Calculated properties

compound & case & theory & bond order (Wiberg) of La with the ligand's alcohol O & ligand carboxyl O–La Wiberg bond order & Wiberg bond order between La and the ligand's alcohol OH & minimum lanthanum–water Wiberg bond index & largest La–O(water) Wiberg bond index \\
\hline
[La(C₄H₃O₆)(H₂O)₆] in aqueous solution & tricapped trigonal prismatic, singlet, ligand bound by 1 alcohol O, 1 alcohol OH and 1 carboxyl O, protonated at coordinated alcohol O; ligand, in any protonation state: L-tartrate & ωB97M-V/SMD//B3LYP-D4 with no outer waters & 0.51 & 0.26 & 0.20 & 0.21 & 0.25 \\